Within TASK, C₆H₉BrN₂Se₂ (C2/c, monoclinic) (cell parameters taken from C₆H₉BrN₂S₂) is found to have a theoretical band-gap energy of 2.88 eV.

Within HSE12s, CrVW₃N₅ (R3m, rhombohedral) (remark: not the ground state) is found to have a theoretical band-gap energy of 0.00 eV.

Within SevenNet-l3i5 (machine-learned potential), Cu₃CaSi₂ (P6/mmm, hexagonal) is found to have a formation energy per atom of -0.27 eV per atom.

Y6N5F (C2/m) (+2% biaxial strain in the (001) plane) was studied in DFT (PBEsol), where its mean density of states in a window of roughly ±0.4 eV centred on EF equals 0.210 states/eV per atom, its energy relative to the unstrained structure equals 10.77 meV per atom and its average in-plane stress (tensile positive) equals 5.984 GPa.

Within PET-OMat-S (machine-learned potential), V5Fe (Cmmm) is found to have a volume per atom of 12.8 Å3/atom.

Au₄K₂AsP (C2, monoclinic) (ordered, space group C2) was studied in DFT (PBEsol), where its volumetric mass density equals 6.508 g/cm^3, its nearest-neighbor distance averaged over all atoms equals 2.669 Å, its cell parameter a equals 7.816 Å, its lattice parameter b equals 15.30 Å, its c-axis lattice parameter equals 13.04 Å and its β (conventional cell) equals 107.4 degrees.

Al₄InAs₄Sb (I-4m2, tetragonal) (cell parameters taken from GaAl₄As₄Sb) was studied in Hartree-Fock, where its theoretical smallest direct gap equals 7.107 eV.

Within DFT (PBEsol), Ni₄Fe₃W (I4/mmm, tetragonal) (2 GPa) is found to have a mean density of states in a window of roughly ±0.2 eV centred on EF of 0.972 states/eV per atom, a spin polarization near EF of -25.45 % and a largest atomic spin magnetic moment of 2.503 μ_B.

BaGe₃O₄ (P-62c, hexagonal) (ε_biax = +2.4% in the (10-10) plane) was studied in r2SCAN meta-GGA, where its conduction-band effective mass equals 0.51 m_e.

Cu2GeSTe2 (Imm2) was studied in DFT (PBEsol), where its theoretical band-gap energy equals 0.00 eV.

PtSn₂HfS₈ (P2/m, monoclinic) was studied in r2SCAN+D3(BJ) (remark: doubtful), where its conduction-band effective mass equals 0.86 m_e.

AgPdZrMg (F-43m, cubic) was studied in WC, where its mean density of states in a window of roughly ±0.2 eV centred on EF equals 0.775 states/eV per atom and its mean Fermi velocity ⟨vF⟩ equals 4.016 10⁵ m/s.

Within r2SCAN+D3(BJ), Sc₂OIBr (C2/m, monoclinic) (cell parameters taken from Y₂OIBr) is found to have a nearest-neighbor distance averaged over all atoms of 2.385 Å and a Sc-site bond distance averaged over the first neighbor shell of 2.162 Å.

Fr2TeCl6 (Fm-3m) (+0.8% biaxial strain in the (110) plane) was studied in r2SCAN meta-GGA, where its optical transition energy (median) equals 7.275 eV, its energy relative to the unstrained structure equals 0.089 meV per atom and its average in-plane stress (tensile positive) equals 0.172 GPa.

Ga₃Ni₄Mg (R-3m, rhombohedral) was studied in PET-OMat-S (machine-learned potential), where its volume per atom equals 12.7 Å3/atom.

AlCu₂Ca (R-3m, rhombohedral) was studied in PBEsol+D3(BJ), where its formation energy per atom equals -0.19 eV per atom.

Within r2SCAN meta-GGA, HgZn₂CdTe₄ (I-4, tetragonal) is found to have a directional harmonic mean hole mass ⟨1/mh*⟩⁻¹ of 0.168 m_e.

Within DFT (PBEsol), KRuO3 (Pm-3m) is found to have a theoretical band-gap energy of 0.00 eV.

InB₃N₄ (Cm, monoclinic) was studied in GFN1-xTB (tight binding) (remark: doubtful: it relaxed to a cell whose proportions differ from the given one's by over 8%), where its bulk modulus K equals 86 GPa.

Within MACE-MPA-0+D3(BJ) (machine-learned potential), HgAg₂GeS₂Se₂ (Fmm2, orthorhombic) (remark: without LO-TO splitting) is found to have a top zone-centre optical mode of 329 cm-1.

Within r2SCAN meta-GGA, AlHfCN (P3m1, trigonal) is found to have a volumetric mass density of 8.690 g/cm^3, a nearest-neighbor distance averaged over all atoms of 2.168 Å, a cell parameter a of 3.078 Å, a c-axis lattice parameter of 10.78 Å and an avg. NN distance at the Al site (6 neighbors) of 2.172 Å.

LaLu5IrSe2 (Amm2) was studied in r2SCAN meta-GGA, where its volume per atom equals 24.1 Å3/atom.

AlRu₄Hf₃ (R-3m, rhombohedral) was studied in v2-sregTM, where its theoretical band-gap energy equals 0.00 eV.

Within DFT (PBEsol), Sc₆TeSSe (Cm, monoclinic) is found to have a volume per atom of 20.5 Å3/atom.

Within PET-MAD-S 1.6 (machine-learned potential), Ta2Ag (Fmmm) (on the lattice of Ta2Zn) is found to have an isotropic shear modulus μ (Hill approximation) of 63.67 GPa, an E_VRH of 172.6 GPa, a Poisson's ratio νH in the Hill approximation of 0.356, a longitudinal sound speed in the polycrystalline material of 4.268 km s⁻¹, a polycrystalline shear wave velocity of 2.019 km s⁻¹ and a Debye temperature from elastic constants of 264.9 K.

NbVO4 (Pmc21) was studied in r2SCAN meta-GGA, where its total magnetic moment per atom equals 0.33 μB per atom.

SnPb₄STe₄ (I4/mmm, tetragonal) (-0.8% [001] uniaxial strain) was studied in HSE06 hybrid DFT, where its theoretical smallest direct gap equals 0.646 eV.

Within EAM (force field), Mo₃Ti₄ (Cm, monoclinic) (ε_biax = +1% in the (010) plane) is found to have a volume per atom of 16.8 Å3/atom.

delta-Al3Ni2 (P-3m1) was studied in RPA@PBEsol (remark: doubtful: it includes the strain energy of another functional's geometry), where its formation energy per atom equals -0.58 eV per atom. Experiment gives it a formation enthalpy of -0.5858 eV/atom (δ).

Zr3CoBi (P21/m) was studied in r2SCAN meta-GGA, where its volume per atom equals 21.2 Å3/atom.

Ti₅Si (R32, rhombohedral) (2.5 GPa) was studied in rSCAN, where its mean density of states in a window of roughly ±0.2 eV centred on EF equals 0.806 states/eV per atom.

MgCd₄S₄Te (Imm2, orthorhombic) was studied in r2SCAN meta-GGA, where its bulk modulus K equals 56 GPa.